## gaseous W(C5H5)(CO)3H, from the crystal with space group P21/c, 4 formula units per primitive cell
rev-vdW-DF2 results
dipole moment: 5.15 D
lowest harmonic wavenumber: 29 cm-1
mean W-C bond length: 2.218 Å

## gaseous Ta(tBu-amd)2(NtBu)F, from the crystal with space group P21/c, 4 formula units per primitive cell, an ordered model of a disordered crystal
rev-vdW-DF2 results
dipole moment: 2.86 D
mean Ta-F bond length: 1.934 Å
mean Ta-N bond length: 2.150 Å

## isolated neutral Al–Os atom pair, lowest state found, a positive value means Os is the positive end of the dipole
scalar-relativistic r2SCAN results
dipole moment (0.6 Å apart): 2.24 D
dipole moment (0.7 Å apart): 1.31 D
dipole moment (0.8 Å apart): 0.63 D
dipole moment (0.9 Å apart): 0.80 D
dipole moment (1 Å apart): 1.21 D
dipole moment (1.1 Å apart): 1.56 D

## gaseous Ru(CO)3(tBu-dad), tBu-dad: 1,4-di-tert-butyl-1,4-diazabutadiene
PBE0-D3(BJ) results
dipole moment: 4.01 D
HOMO energy: -5.03 eV
calculated HOMO-LUMO gap: 3.12 eV
zero-point energy: 832.2 kJ/mol
standard entropy at 298 K: 620 J/(mol K)
harmonic wavenumber of the strongest infrared band: 2064 cm-1

## isolated neutral Nb–Bi atom pair, lowest state found, a positive value means Bi is the positive end of the dipole
scalar-relativistic r2SCAN results
dipole moment (0.9 Å apart): -4.32 D
dipole moment (1 Å apart): -4.51 D
dipole moment (1.1 Å apart): -4.54 D
dipole moment (1.2 Å apart): -4.15 D
dipole moment (1.3 Å apart): -0.62 D
dipole moment (1.4 Å apart): -0.78 D

## gaseous Ti(CF3)(NMe2)3
PBE0-D3(BJ) results
dipole moment: 4.56 D
HOMO energy: -6.62 eV
calculated HOMO-LUMO gap: 5.66 eV
zero-point energy: 679.7 kJ/mol
standard entropy at 298 K: 595 J/(mol K)
harmonic wavenumber of the strongest infrared band: 2987 cm-1

## isolated neutral N–Pd atom pair, lowest state found, a positive value means Pd is the positive end of the dipole
scalar-relativistic r2SCAN results
dipole moment (1 Å apart): -2.61 D
dipole moment (1.1 Å apart): -0.48 D
dipole moment (1.2 Å apart): 0.16 D
dipole moment (1.3 Å apart): 0.83 D
dipole moment (1.4 Å apart): 1.45 D
dipole moment (1.5 Å apart): 1.99 D

## isolated neutral Ga–Hf atom pair, lowest state found, a positive value means Hf is the positive end of the dipole
scalar-relativistic r2SCAN results
dipole moment (1.4 Å apart): 2.80 D
dipole moment (1.5 Å apart): 2.70 D
dipole moment (1.6 Å apart): 2.57 D
dipole moment (1.8 Å apart): 2.38 D
dipole moment (2 Å apart): 0.95 D
dipole moment (2.2 Å apart): 1.15 D

## isolated neutral As–Br atom pair, lowest state found, a positive value means Br is the positive end of the dipole
scalar-relativistic r2SCAN results
dipole moment (0.6 Å apart): 0.62 D
dipole moment (0.7 Å apart): 1.51 D
dipole moment (0.8 Å apart): 1.68 D
dipole moment (0.9 Å apart): 1.83 D
dipole moment (1 Å apart): 1.96 D
dipole moment (1.1 Å apart): 2.07 D

## isolated neutral Cl–Os atom pair, lowest state found, a positive value means Os is the positive end of the dipole
scalar-relativistic r2SCAN results
dipole moment (0.3 Å apart): -2.74 D
dipole moment (0.35 Å apart): -3.76 D
dipole moment (0.4 Å apart): -2.75 D
dipole moment (0.45 Å apart): -2.51 D
dipole moment (0.5 Å apart): -2.26 D
dipole moment (0.6 Å apart): 0.28 D

## gaseous Ga(dmae), dmae: 2-dimethylaminoethoxo
PBE0-D3(BJ) results
dipole moment: 4.08 D
HOMO energy: -5.94 eV
calculated HOMO-LUMO gap: 5.30 eV
zero-point energy: 378.1 kJ/mol
standard entropy at 298 K: 387 J/(mol K)
harmonic wavenumber of the strongest infrared band: 2996 cm-1

## isolated neutral N–Xe atom pair, lowest state found, a positive value means Xe is the positive end of the dipole
scalar-relativistic r2SCAN results
dipole moment (1.1 Å apart): 1.40 D
dipole moment (1.2 Å apart): 2.05 D
dipole moment (1.3 Å apart): 2.54 D
dipole moment (1.4 Å apart): 2.89 D
dipole moment (1.5 Å apart): 3.14 D
dipole moment (1.6 Å apart): 3.31 D

## gaseous Si(CF3)Cl3
PBE0-D3(BJ) results
dipole moment: 1.21 D
HOMO energy: -9.73 eV
calculated HOMO-LUMO gap: 9.00 eV
zero-point energy: 52.7 kJ/mol
standard entropy at 298 K: 396 J/(mol K)
harmonic wavenumber of the strongest infrared band: 1152 cm-1

## gaseous AsCl2, name: arsenic dichloride
ωB97M-V without VV10//ωB97X-D3(BJ) results
dipole moment: 1.67 D

## isolated neutral Mg–Hg atom pair, lowest state found, a positive value means Hg is the positive end of the dipole
scalar-relativistic r2SCAN results
dipole moment (1.2 Å apart): -0.84 D
dipole moment (1.3 Å apart): -0.63 D
dipole moment (1.4 Å apart): -0.51 D
dipole moment (1.5 Å apart): -0.46 D
dipole moment (1.6 Å apart): 1.04 D
dipole moment (1.8 Å apart): 0.96 D

## an isolated pair of neutral Ni and W atoms, lowest electronic state found, positive if the W end is positive
scalar-relativistic r2SCAN results
dipole moment (0.8 Å apart): 2.45 D
dipole moment (0.9 Å apart): 2.48 D
dipole moment (1 Å apart): 2.34 D
dipole moment (1.1 Å apart): 2.11 D
dipole moment (1.2 Å apart): 1.98 D
dipole moment (1.3 Å apart): 1.90 D